Calculated properties

Pb1 S1 Se1 Sn1(112̄0) surface in R3m, No. 160, film thickness 8.4 Å by DFT (PBEsol) → computed band gap 0.89 eV
alpha-quartz SiO₂(0001) surface in P3₁21, No. 152, film thickness 9.2 Å by DFT (PBE) → computed band gap 3.57 eV [observed: bulk SiO2 (α-quartz, P3121): band gap = 8.9 eV]